According to r²SCAN, Ba₂SeS₂ in C2/m, monoclinic (remark: doubtful: the cell and its end members may not have kept one structure) has an enthalpy of mixing ΔH_mix from the P1̄ end members Ba₂Se₃ and Ba₂S₃ of -37.75 meV/atom.